Calculated properties

Compound	Symmetry	Case	Method	Length of the most stretched Be–P bond at 0% tensile strain [Å]	Length of the most stretched Be–P bond at 1% tensile strain [Å]	Length of the most stretched Be–P bond at 2.5% tensile strain [Å]	Length of the most stretched Be–P bond at 5% tensile strain [Å]	Length of the most stretched Be–P bond at 7.5% tensile strain [Å]	Length of the most stretched Be–P bond at 8.8% tensile strain [Å]
InP	F-43m	ordered alloy with Be on 1 of 8 In sites, neutral In7BeP8 cell of symmetry F-43m, in tension along [111], other stresses relaxed	r²SCAN	2.281	2.301	2.333	2.407	2.541	2.706